Calculations on CdHgZn3Se5 in Imm2, no. 44 with PBEsol yield a calculated lowest direct bandgap of 0.399 eV.
Calculations on the (101) surface of L10 VRh (thickness t = 4.3 Å) with rev-vdW-DF2 (remark: doubtful: it includes the strain energy of another functional's geometry) yield a specific surface energy of 2.45 J m-2.
Calculations on the (100) surface of Ni7Al in I4/mmm, no. 139 (thickness t = 5.2 Å) with r2SCAN yield a net spin moment of 0.54 Bohr magnetons per atom.
With rev-vdW-DF2, we obtain for a sheet of W2ReS5Se in Cm, no. 8 (number of layers: 1) a density of states within about 0.2 eV of the Fermi energy of 0.469 states/eV per atom.
With optB88-vdW, we obtain for a neutral O vacancy (site 2 of 8) in Mg2Cd3Zn3O8 in Pm (32-atom cell, from the pure elements) (remark: doubtful: it includes the strain energy of another functional's geometry) an energy of formation of 3.52 eV.
With vdW-DF-cx, we obtain for the point defect Y_Sn in alpha-Sn in Fd-3m, no. 227 (1 out of 32) (remark: doubtful) a density of states within about 0.4 eV of the Fermi energy of 0.234 states/eV per atom.
With r2SCAN+SOC, we obtain for Ba4Mg5La in P4/mmm, no. 123 (remark: doubtful: it includes the strain energy of another functional's geometry) a formation energy per atom of -0.05 eV/atom.
With HISS, we obtain for the (10-10) surface of Y2ZrZn3 in P-3m1, no. 164 (thickness t = 8.4 Å) a calculated band gap E_g of 0.00 eV.
Calculations on CaYPt4Sn2 in P-6m2 with PET-MAD-S 1.6 (machine-learned potential) yield an average volume per atom of 20.4 Å3/atom.
With PBEsol, we obtain for the point defect Ti_Zr in K2PbZrTe4 in P2/m, no. 10 (1 out of 4) a substitutional energy of 0.99 eV.
Calculations on the neutral point defect Va_Al in Zr6AlC4 in P2_1/m, no. 11 (supercell size: 44 atoms) with r2SCAN yield an average outward displacement of the defect's nearest neighbors of -0.114 Å and a largest atomic shift in the host crystal of 0.263 Å.
With LDA, we obtain for the neutral point defect Va_Ge (next to 2 Ge, 1 Si and 1 Sn) in ordered Sn0.25Ge0.1875Si0.5625 in Pm, no. 6 (32-atom supercell, elemental reference states) (remark: doubtful: it includes the strain energy of another functional's geometry) an energy of formation of 1.72 eV.
With r2SCAN, we obtain for the (110) surface of MnCoPtAl in F-43m, no. 216 (thickness t = 8.4 Å) (remark: doubtful) a spin polarization near E_F of 3.34 %.
Calculations on the (110) surface of ScRu2Bi in Fm-3m, no. 225 (thickness t = 6.8 Å) with r2SCAN yield a mean nearest-neighbour (NN) spacing of 2.706 Å, a height difference between the highest and lowest nuclei in the film of 4.903 Å and a minimum nearest-neighbour distance of 2.625 Å.
Calculations on the (110) surface of MgLaNiAl in Cmc2_1, no. 36 (thickness t = 11.9 Å) with r2SCAN+rVV10 yield a specific surface energy of 1.44 J m-2.
Calculations on Hg2SnSiAs4 in I-4 with HSE06 yield a calculated band gap E_g of 0.00 eV.